Computed values

Mo(CO)6* → Mo(CO)5* + CO* on Mo(110) precovered with 4.6 O atoms/nm² (1.75 nm² surface supercell) was studied in rev-vdW-DF2, where its Mo-C distance in the transition state (breaking bond) equals 2.79 Å, its magnitude of the transition state's imaginary frequency (rigid slab) equals 44 cm-1, its net Bader charge on the adsorbate in the transition state equals -2.80 e and its zero-point correction to the forward barrier equals -0.01 eV.
Within transition-state theory on r²SCAN+rVV10, the reaction Si2H6(g) → SiH3* + SiH3* (dissociative adsorption; the two halves go to the two atoms of one dimer) at whichever two nearby dimer atoms give the lowest path (bare Ge and bare Ge) on clean Si(001)-2×1, with its top three layers of Ge (2.36 nm² cell) (remark: this method missed its lab check on barriers) is found to have a log10 of the rate of crossing the barrier in s⁻¹ (from the gas at 1 Torr, per free site, 400 °C) of -1.8, a log10 of the rate of crossing the barrier in s⁻¹ (from the gas at 1 Torr, per free site, 600 °C) of -0.9, a log10 of the rate of crossing the barrier in s⁻¹ (from the gas at 1 Torr, per free site, 800 °C) of -0.3, a log10 of the rate of crossing the barrier in s⁻¹ (from the gas at 1 Torr, per free site, 1000 °C) of 0.1, a log10 of the rate constant of crossing the barrier in s⁻¹ (from the adsorbed state, 400 °C) of 4.9 and a log10 of the rate constant of crossing the barrier in s⁻¹ (from the adsorbed state, 600 °C) of 6.6.
Ag migration by the vacancy mechanism in Ti2CN (I41/amd) (an ordered alloy, on Ti's site, paired with a vacancy of Ti) was studied in PBEsol on r²SCAN geometries (remark: not checked against measurements; activation energies built on it missed their lab check), where its migration barrier (within the (001) plane) equals 5.06 eV, its upper bound on the migration barrier (in all three dimensions) equals 5.35 eV and its top of the highest hop in which the guest moves (above the lowest guest-vacancy pair) equals 3.54 eV.
Within HSE06 on r²SCAN geometries, a Zn atom (bonded to 4 O; 3.60 Å from the defect) at an O vacancy (charge 0; the missing O was bonded to 3 Ga; nearest metals Ga at 1.5 Å, Ga at 1.9 Å, Ga at 2.5 Å, Ga at 3.1 Å and Ga at 3.5 Å) in amorphous Ga-Zn-O with Ga:Zn = 5:1 (remark: such values missed their lab check; a learned potential made the glass) is found to have a quadrupole coupling C_Q of ⁶⁷Zn of 38.2 MHz.